Calculated properties

Interstitial N next to a vacancy of Mo in Al8Mo3 in C2/m (vacancy on the 4i Mo site, cell with β = 101°) was studied in PBEsol (remark: not checked against measurements), where its formation energy relative to the most stable N site in the extreme Al-rich limit, where a native defect has zero formation energy equals 0.00 eV, its formation energy relative to the most stable N site in the extreme Mo-rich limit, where a native defect has zero formation energy equals 2.39 eV and its relative formation energy of N (most stable site = 0) at chemical potentials midway between the two limits equals 1.17 eV.